Mg3Zn2Te5 (I-4m2), +1.5% axial strain in the [001] direction by HSE12s => calculated band gap 2.65 eV
sudovikovite (PtSe2), +1.5% axial strain in the [11-20] direction by LDA (remark: doubtful: it relaxed to a cell whose proportions differ from the given one's by over 8%) => density of states within about 0.2 eV of the Fermi level 0.276 states/eV per atom, mean Fermi velocity 4.767 10⁵ m/s, energy relative to the unstrained cell 1.977 meV/atom, uniaxial stress, positive in tension 2.230 GPa
AlInSi2O7 (C2) by PBEsol (remark: without LO-TO splitting) => highest zone-center phonon 1069 cm-1
Rb2MgCdF6 (Fm-3m), +0.75% equibiaxial strain in (001) by r²SCAN => density 4.597 g/cm³, mean distance to the nearest neighbour 2.222 Å, shortest distance from F to its first shell of neighbours 1.990 Å, longest distance from F to its first shell of neighbours 2.243 Å, strain normal to the (001) plane -0.463 %